{"compound": "Ta4V3", "space_group": "P6/mmm", "system": "neutral Ta-on-V antisite, 28-atom cell", "method": "DFT-r2SCAN", "average DOS within approximately ±0.4 eV of the Fermi level [states/eV per atom]": 0.933}
{"compound": "HfZrAsP", "space_group": "P-6m2", "system": "neutral Hf-on-Zr antisite, 32-atom cell, from the pure elements", "method": "DFT-HSE06", "remark": "doubtful: it includes the strain energy of another functional's geometry", "defect formation enthalpy ΔHf [eV]": 0.3}
{"compound": "orthorhombic Y2Al (0 1 0)", "space_group": "Pnma", "system": "7.6 Å thin film", "method": "DFT-PBEsol", "average DOS within approximately ±0.2 eV of the Fermi level [states/eV per atom]": 1.284}
{"compound": "tetragonal Pd3Ge", "space_group": "I4/mcm", "system": "neutral Pd-site vacancy (V_Pd) (12-fold site), 32-atom supercell, Ge-rich conditions", "method": "PET-OMat-S (machine-learned potential)", "defect formation enthalpy ΔHf [eV]": 0.8}
{"compound": "orthorhombic ordered Hf0.5Zr0.5N (1 0 0)", "space_group": "Pmmn", "system": "14.1 Å thin film", "method": "DFT-PBEsol", "average DOS within approximately ±0.2 eV of the Fermi level [states/eV per atom]": 0.440}
{"compound": "hexagonal Mg14YSn", "space_group": "P-6m2", "system": "neutral Mg-site vacancy (V_Mg) (next to 10 Mg and 2 Y), relative to the pure elements, supercell of 32 atoms", "method": "DFT-PBEsol", "defect formation enthalpy ΔHf [eV]": 1.2}
{"compound": "rhombohedral SrCaNCl", "space_group": "R3m", "method": "HISS", "conduction-band effective mass [m_0]": 0.54}
{"compound": "cubic Cs2RuCl6 (1 1 0)", "space_group": "Fm-3m", "system": "3.6 Å thin film", "method": "HISS", "computed Eg [eV]": 2.9}
{"compound": "CaMgLa2", "space_group": "P4mm", "method": "DFT-PBEsol", "computed Eg [eV]": 0.0}
{"compound": "tetragonal MnNi5P", "space_group": "P4/mmm", "system": "neutral Mn-site vacancy (V_Mn), simulation box of 28 atoms", "method": "r2SCAN+rVV10", "average DOS within approximately ±0.4 eV of the Fermi level [states/eV per atom]": 0.742, "spin polarisation in the vicinity of the Fermi level [%]": -9.80, "net spin magnetic moment per cell [Bohr magnetons]": 14.72, "maximum site-projected spin moment [Bohr magnetons]": 3.813}
{"compound": "cubic ZrPtPdIn", "space_group": "F-43m", "system": "neutral Zr-on-Pt antisite defect (Zr_Pt), relative to the pure elements, supercell of 32 atoms", "method": "MACE-MPA-0 (machine-learned potential)", "remark": "doubtful", "defect formation enthalpy ΔHf [eV]": 2.0}
{"compound": "tetragonal SrBiSe2F", "space_group": "P4/nmm", "method": "PET-MAD-S 1.6+D3(BJ) (machine-learned potential)", "remark": "doubtful: the cell is unstable against strain in DFT", "bulk modulus B [GPa]": 50}